1. Na$_2$Pb$_2$Ge$_2$O$_7$ (space group No. 147): r2SCAN meta-GGA electrons per atom (filled shells, Ge 4p) 1.0, band centre from the valence band top (filled shells, Ge 4p) -3.95 eV, electrons per atom (filled shells, O 2p) 5.0, band centre from the valence band top (filled shells, O 2p) -2.22 eV